Computed values

Boltzmann transport at a constant relaxation time (r2SCAN's bands fitted to HSE06's, with spin-orbit coupling) run on silver diphosphide (AgP2) (P2_1/c, no. 14), temperature: 600, bands: hse06, doping: 21 finished: Seebeck coefficient at 600 K and a hole concentration of 10²¹ cm⁻³ in the constant relaxation time approximation = 73 μV K⁻¹, conductivity effective mass m*c at 600 K for a hole concentration of 10²¹ cm⁻³ = 0.63 mₑ, Nv*K* at 600 K for a hole density of 10²¹ cm⁻³ = 2.8, power factor S²σ at optimal hole doping at 600 K for a relaxation time of 10 fs = 23.8 μW/(cm K²), doping-optimized p-type power factor along the most favorable axis at 600 K for a 10 fs scattering time = 27.9 μW/(cm K²), p-type power factor anisotropy at 600 K (best-axis peak over worst-axis value at the same doping) = 1.5
Boltzmann transport at a constant relaxation time (r2SCAN's bands fitted to HSE06's, with spin-orbit coupling) run on marcasite iron disulfide (Pnnm, no. 58), temperature: 600, bands: hse06, doping: 21 finished: Seebeck coefficient at 600 K and a hole concentration of 10²¹ cm⁻³ in the constant relaxation time approximation = 81 μV K⁻¹, conductivity effective mass m*c at 600 K for a hole concentration of 10²¹ cm⁻³ = 1.10 mₑ, Nv*K* at 600 K for a hole density of 10²¹ cm⁻³ = 1.4, power factor S²σ at optimal hole doping at 600 K for a relaxation time of 10 fs = 17.5 μW/(cm K²), doping-optimized p-type power factor along the most favorable axis at 600 K for a 10 fs scattering time = 22.0 μW/(cm K²), p-type power factor anisotropy at 600 K (best-axis peak over worst-axis value at the same doping) = 1.5